DFT results

r²SCAN+rVV10 run on ordered In₀.₇₅Al₀.₂₅Sb (space group I-42m) finished: energy above the convex hull = 1 meV atom⁻¹, energy of cohesion = 3.07 eV/atom, D_calc = 5.37 g cm⁻³, energy of formation including the spin-orbit interaction = -0.211 eV/atom
r²SCAN+rVV10 run on TlAuCl5 (space group P-1) finished: energy above the convex hull = 41 meV atom⁻¹, energy of cohesion = 2.52 eV/atom, D_calc = 4.85 g cm⁻³, energy of formation including the spin-orbit interaction = -0.687 eV/atom